DFT results

* amorphous Al2O3 with 7.2 OH per nm², reaction O-H* + HfCl4 → O-HfCl3* + HCl, 1.11 nm² cell: rev-vdW-DF2//r²SCAN+rVV10 (remark: r2SCAN+rVV10 missed its lab check on barriers; one patch of a glass that a learned potential made; other bonds change too; the saddle may be that of another motion; the slab has a lower form) transition-state level, with the zero of energy at the separated reactants -1.32 eV
* elementary step SiHI* + * → SiI* + H* on C54-TiSi2(111) with Si termination: RPBE//rev-vdW-DF2 (remark: not checked against measurements) ΔE of reaction with adsorbates at infinite separation 0.17 eV
* amorphous Si2N2O surface terminated with 1.7 NH2, 3.4 OH and 3.4 NH groups per nm², reaction O-H* + Hf(NEtMe)4 → O-Hf(NEtMe)3* + HNEtMe (Hf(NEtMe)4 = tetrakis(ethylmethylamido)hafnium), lateral cell area: 1.18 nm²: r²SCAN+rVV10 (remark: its edge-sharing tetrahedra may be unusually reactive; one patch of a glass that a learned potential made; the slab has a lower form) newly formed Hf-O bond length in the product 1.98 angstrom
* 4H-carborundum (#186), Mo_Si, 4H polytype, quasicubic silicon site, +2 charge state, defect density 1 × 10²⁰ cm⁻³, without phonon-electron scattering, orientational average: r²SCAN + T-matrix and Boltzmann transport (remark: this method missed its lab check on dopants that give free carriers; the defect's scattering is probably a little low) κ_lat at 300 K with boundary scattering (L = 20 nm) 23.9 W/mK, κ_lat at 300 K with boundary scattering (L = 100 nm) 47.7 W/mK, κ_lat at 300 K with boundary scattering (L = 1000 nm) 79.2 W/mK
* aluminium (#225), intrinsic SF on (111), 3% out-of-plane tensile strain, with work against the resulting constant stress counted in the energy: DFT (r2SCAN) (remark: not checked against measurements) planar fault energy 136 mJ/m²
* bare W(110) slab, HfCl4 adsorbed on a full inhibitor layer of trimethylamine (bound by NMe3 → C3H8N* + ½ H2; 3.4 per nm²), lateral cell area: 1.48 nm²: r²SCAN+rVV10 (remark: it binds more strongly between the inhibitors) shortest distance from the molecule's Hf to an inhibitor's H 2.97 angstrom, vertical position of the precursor's Hf atom relative to the topmost non-hydrogen atom of the unperturbed layer, positive above 2.9 angstrom, Bader charge of the adsorbate -0.19 e
* reaction Al(CH3CH(CH2)CH3)3* + Ti(N(CH3)2)2Cl2* → Al(CH3CH(CH2)CH3)3Cl* + Ti(N(CH3)2)2Cl* on Al-terminated γ-TiAl(110): RPBE//rev-vdW-DF2 (remark: this method puts whole depositions too far uphill) ΔE of reaction with adsorbates at infinite separation -0.36 eV
* the reaction SiI3* → SiI2* + I* on Ni/Si-terminated NiSi(111): harmonic transition-state theory on optB88-vdW//rev-vdW-DF2 (remark: the same calculation in rev-vdW-DF2 missed its lab check on barriers) log10 of the forward rate coefficient in s⁻¹ at 200 °C 12.3, log10 of the forward rate coefficient in s⁻¹ at 300 °C 12.3, log10 of the forward rate coefficient in s⁻¹ at 400 °C 12.4
* bare TiN(100), MoO2Cl2 adsorbed on a full inhibitor layer of pivalic acid (bound by tBuCOOH → C5H9O2* + ½ H2; 3.9 per nm²), less one molecule per cell,, 1.78 nm² cell: r²SCAN+rVV10 (remark: not checked against measurements; it binds more strongly between the inhibitors; the adsorbed precursor is ionized, so this holds only at about one per cell) ΔE_ads for the molecularly adsorbed state (negative = stable) -0.81 eV
* the reaction iPr-amd* → CH3CH(CH3)NC(CH3)NC(CH3)CH3* + H* on Cu(111), iPr-amd: N,N'-diisopropylacetamidinate: RPBE//rev-vdW-DF2 transition-state energy relative to the adsorbed reactant 1.20 eV
* gaseous MeOH, name: methanol: ωB97M-V//ωB97X-D3(BJ) O 2p contribution to the hole orbital after ionisation without geometry relaxation 75 %, H 1s contribution to the hole orbital after ionisation without geometry relaxation 16 %, C 2p contribution to the hole orbital after ionisation without geometry relaxation 7 %, r_rms of the orbital vacated on vertical ionisation 1.2 angstrom
* alpha-quartz SiO2 (P3221), Zr on Si's site next to a vacancy of Si, charge -1, spin 1/2, about C1 symmetry, nucleus: O with 1 O at 1.32 Å and 1 Zr at 2.42 Å, part of the defect and with the most spin: hybrid DFT (HSE06) smallest-magnitude principal value of the ¹⁷O hyperfine tensor 61.1 MHz, intermediate-magnitude principal value of the ¹⁷O hyperfine tensor 62.8 MHz, largest-magnitude principal value of the ¹⁷O hyperfine tensor -280 MHz, core correction A1c to the ¹⁷O Fermi-contact hyperfine coupling 94.8 MHz
* interstitial oxygen in amorphous indium gallium oxide (In:Ga = 3:1), site relaxing to a peroxide at q = 0, d(O–In) = 2.23, 2.24 Å on the first O and 2.07, 2.17 Å on the second, EF = E_CBM, μ_O = ½E(O2): hybrid DFT (HSE06) (remark: a learned potential made the glass; not checked against measurements, and a related check on crystals missed; a single hole may be bound too weakly; one site in one model) energy of formation for charge state -1 0.77 eV
* monoclinic HfO2 (P21/c), Cd on Hf's site, net spin 1 μB at charge +1 and 0 μB at charge 0: HISS (remark: the same atoms are lower as another defect; such values missed their lab check) emission FWHM at 0 K for electron capture in charge state +1 0.55 eV
* Ce(C2H6O7P2)(H2O)7²⁺ (aq), tricapped trigonal prismatic, singlet, ligand bound by 2 phosphoryl O, protonated at alcohol O and phosphoryl O ×2; ligand, in any protonation state: 1-hydroxyethane-1,1-diphosphonate: ωB97M-V/SMD//B3LYP-D4 with no outer waters lowest Wiberg bond order from Ce to the ligand's phosphoryl O 0.79, highest Wiberg bond order from Ce to the ligand's phosphoryl O 0.84, min. Ce–O(aqua) Wiberg bond order (WBO) 0.34, Ce–H₂O Wiberg bond order (highest value) 0.41
* gas-phase dissociation Cu(allyl)2⁺ → Cu(allyl) + allyl⁺: ωB97M-V//ωB97X-D3(BJ) (remark: not checked against measurements) ΔE_diss(0 K) 3.57 eV
* isolated neutral S–Cl atom pair, lowest-energy spin-unrestricted solution found: scalar-relativistic r²SCAN number of unpaired electrons (nα − nβ) at r = 1 Å 1, number of unpaired electrons (nα − nβ) at r = 1.1 Å 1, number of unpaired electrons (nα − nβ) at r = 1.2 Å 1, number of unpaired electrons (nα − nβ) at r = 1.3 Å 1, number of unpaired electrons (nα − nβ) at r = 1.4 Å 1, number of unpaired electrons (nα − nβ) at r = 1.5 Å 1
* bare Mo(110), C atom (bonded to 2 O and C, and to Mo of the surface) of intact adsorbed EtCOOH, coverage 0.89 per nm²: r²SCAN ΔSCF on r²SCAN+rVV10 geometries (remark: not checked against measurements) C 1s XPS chemical shift from C bound to 2 O and one C in gas-phase CH3CH2COOH, with the work function of the surface before adsorption added -3.81 eV, initial-state part of the C 1s shift (relative to C bonded to 2 O and C in gaseous EtCOOH, after adding the adsorbate-free surface's work function) 0.11 eV, final-state (screening) part of the C 1s shift (relative to C bonded to 2 O and C in gaseous EtCOOH, after adding the adsorbate-free surface's work function) -3.92 eV
* I2 adspecies on the Al termination of Al3Ta(110): detailed balance with unit sticking on optB88-vdW//rev-vdW-DF2 (remark: the same calculation in rev-vdW-DF2 missed its lab check on binding energies; some starts fell apart, so it may be short-lived) log10 of the desorption rate constant in s⁻¹ at 200 °C 0.0, log10 of the desorption rate constant in s⁻¹ at 300 °C 2.6, log10 of the desorption rate constant in s⁻¹ at 400 °C 4.5
* gas-phase reaction SiHCl3 + N2H4 → SiCl3NHNH2 + H2: transition-state theory with Eckart tunneling on ωB97M-V//ωB97X-D3(BJ) (remark: this method missed its lab check on rates) log10 of the bimolecular rate constant in cm³/(molecule·s) at 100 °C (high-pressure limit) -32.8, log10 of the bimolecular rate constant in cm³/(molecule·s) at 200 °C (high-pressure limit) -29.1, log10 of the bimolecular rate constant in cm³/(molecule·s) at 300 °C (high-pressure limit) -26.5, log10 of the bimolecular rate constant in cm³/(molecule·s) at 400 °C (high-pressure limit) -24.7
* Ir(111) with a quarter monolayer of O adsorbed at fcc hollows in a (2×2) pattern, C atom (bonded to N and 2 C; C-N 1.35 Å, C-C 1.39 to 1.41 Å) of intact adsorbed benzotriazole, θ = 0.98 nm⁻²: r²SCAN ΔSCF on r²SCAN+rVV10 geometries (remark: its lab check passed, but had no case like this) C 1s binding energy (referenced to the Fermi level, calibrated to one measured line) 285.79 eV
* amorphous SiBCN with 8% H (modelled as Si28B24N54C8H10), one H2 molecule, at one cell's bottleneck, in a ring of 5 Si, 2 B and 7 N atoms, centred 1.68 Å from the nearest atom of the undisturbed glass, closest contact H to H 1.81 Å: transition-state theory on r²SCAN+rVV10 (remark: not checked against measurements; the glass is a bond-switching model; for the intact gas, which may also react with the glass; uncertain by an order of magnitude or more; a real film may be far more permeable) log10 permeability coefficient (mol m⁻¹ s⁻¹ Pa⁻¹) for that cell at 25 °C, dilute gas -20.7, log10 permeability coefficient (mol m⁻¹ s⁻¹ Pa⁻¹) for that cell at 200 °C, dilute gas -17.9, log10 permeability coefficient (mol m⁻¹ s⁻¹ Pa⁻¹) for that cell at 400 °C, dilute gas -16.5
* H/Si(001)-(2×1) surface, reaction Si2Cl6(g) + H* → SiCl3* + SiHCl3(g) (exchange with a surface group; the two bonds swap partners) at a surface Ge atom next to Si, periodic cell with a 2.36 nm² cross section: transition-state theory on rev-vdW-DF2//r²SCAN+rVV10 (remark: not checked against measurements; a lower path may exist) base-10 logarithm of the forward reaction rate (s⁻¹ per vacant site) for the gaseous reactant at 1 Torr and 400 °C -11.6, base-10 logarithm of the forward reaction rate (s⁻¹ per vacant site) for the gaseous reactant at 1 Torr and 600 °C -8.6, base-10 logarithm of the forward reaction rate (s⁻¹ per vacant site) for the gaseous reactant at 1 Torr and 800 °C -6.7, base-10 logarithm of the forward reaction rate (s⁻¹ per vacant site) for the gaseous reactant at 1 Torr and 1000 °C -5.4, log10 k for the surface reaction of the adsorbed reactant (k in s⁻¹, 400 °C) -2.3, log10 k for the surface reaction of the adsorbed reactant (k in s⁻¹, 600 °C) 1.2
* bare Ru(0001) slab, (cyclopentadienyl)trimethoxohafnium adsorbed on a full inhibitor layer of aniline (bound by aniline → C6H6N* + ½ H2; 1.9 per nm²), less one molecule per cell,, lateral cell area: 1.57 nm²: transition-state theory on r²SCAN+rVV10 (remark: not checked against measurements; with estimated vibrations) molecular desorption activation energy from the local Arrhenius slope at 250 °C 2.03 eV, log10(ν_des / s⁻¹) for desorption of the intact molecule at 250 °C 23.1, common logarithm of k_des in s⁻¹ for the molecularly adsorbed species leaving intact at 150 °C -1.1, common logarithm of k_des in s⁻¹ for the molecularly adsorbed species leaving intact at 250 °C 3.5, common logarithm of k_des in s⁻¹ for the molecularly adsorbed species leaving intact at 350 °C 6.7